Computed values

1. SnO (001) grown on rhombohedral LaAlO₃ (011̄2): r2SCAN+rVV10 shortest film–substrate distance 2.26 Å
2. NbPd₃ (112) grown on La₄Ti₃O₁₂ (0001): r2SCAN+rVV10 shortest film–substrate distance 1.97 Å, dipole potential step across the interface 2.86 eV
3. TiN (100) grown on CaCd₂Sb₂ (101̄1): r2SCAN+rVV10 shortest film–substrate distance 2.54 Å, dipole potential step across the interface -0.59 eV
4. NdCd (110) grown on GdScO₃ (100): r2SCAN+rVV10 shortest film–substrate distance 2.27 Å, dipole potential step across the interface 0.64 eV